Computed values

PaDySe4 (C2/m); r²SCAN+rVV10 shifted to the HSE06 gap (remark: 4f levels left out); calculated absorption onset energy minus bandgap: 0.35 eV; threshold energy for direct absorption of 10 per micrometer: 2.75 eV; α_dir(589 nm): 0.027 per μm; maximum theoretical PV efficiency for a 0.5-micrometer-thick absorber (direct absorption only): 15.1 %
Ga4IrRh2Ru (R-3m); DFT (r2SCAN); reflectance at 450 nm: 47 %; reflectance at 550 nm: 48 %; reflectance at 633 nm: 48 %; reflectance at 650 nm: 48 %